| Crystal | Space group | Case | Theory | Result |
|---|---|---|---|---|
| C | Fd-3m | Cl on C's site, charge +2, spin 1/2, about C3v symmetry, nucleus: C with 4 C at 1.52 to 1.55 Å, 2.28 Å from the atom with the most spin, mean of 3 alike | hybrid DFT (HSE06) | isotropic ¹³C hyperfine coupling a 29.4 MHz; axial ¹³C hyperfine coupling b (A∥ = a + 2b) 3.18 MHz; net spin on the atom (in its Voronoi cell) 0.027 electrons; net s spin on the atom (in its PAW sphere) 0.004 electrons; net p spin on the atom (in its PAW sphere) 0.013 electrons |
| 4H-SiC | P63mc | Ni on Si's site, 4H polytype, charge -1, spin 3/2, on the hexagonal site of Si, about C3v symmetry, nucleus: C with 4 Si at 1.88 to 1.90 Å, 4.77 Å from the atom with the most spin, mean of 3 alike | DD-PBE0 on HSE06 geometries | isotropic ¹³C hyperfine coupling a 2.58 MHz; axial ¹³C hyperfine coupling b (A∥ = a + 2b) 0.53 MHz; net spin on the atom (in its Voronoi cell) 0.013 electrons |